## Cs2U2O7 (caesium diuranate) [C2/m], +2.25% biaxial strain in the (001) plane, other dimensions held
DFT-PBEsol results
ε(0): 17

## Na2PtF6 (sodium hexafluoroplatinate(IV)) [P-3m1]
DFT-PBEsol results
remark: doubtful
ε(0): 25

## LiNbRhGa [F-43m]
DFT-PBEsol results
remark: doubtful
ε(0): 39

## GeSiO4 [I4_1md], -1.5% biaxial strain in the (001) plane
DFT-r2SCAN results
ε(0): 11

## Cs3Cl2Br [P-6m2], +1.6% uniaxial strain along [0001]
DFT-PBEsol results
ε(0): 6

## RbAlSbH [P6_3mc]
DFT-PBEsol results
ε(0): 10

## RbLiSe [P4/nmm]
DFT-PBEsol results
ε(0): 8

## HgTa2O6 [P4_2/mnm]
DFT-PBEsol results
ε(0): 39

## brannerite-type cadmium metavanadate [C2/m]
DFT-PBEsol results
ε(0): 22

## C13H17F2N5O2Pt [P-1]
r2SCAN+D3(BJ) results
ε(0): 5

## KSbF6 (potassium antimony hexafluoride) [Fm-3m]
DFT-PBEsol results
ε(0): 3

## SrSi4O9 [P-6c2]
DFT-PBEsol results
ε(0): 9